Calculated properties

Within r2SCAN with independent particles and HSE06's gap, at long wavelengths, RbNaZn2P2 [No. 164] (gap: HSE06, wavelength: 589, thickness: 500) is found to have a zero-frequency IPA refractive index n(0) of 2.70 and a long-wavelength birefringence in the independent-particle approximation of 0.572.

BiCuS2 [No. 36] was studied in r2SCAN, where its calculated band-gap energy equals 0.83 eV. Measurements on BiCuS2 (Pnma) find a band gap of 1.65 eV.

SrGeOS2 [No. 19] was studied in r2SCAN, where its mass density equals 3.44 g/cm³, its energy above the convex hull of competing phases equals -22 meV/atom and its E_coh equals 4.61 eV per atom. As measured, SrGeOS2 (orthorhombic) has a density of 3.536 g/cm³ (calculated from X-ray cell).

Within r2SCAN+U, K3FeO4 [No. 62] is found to have a mass density of 2.84 g/cm³ and an energy above the convex hull of competing phases of 11 meV/atom.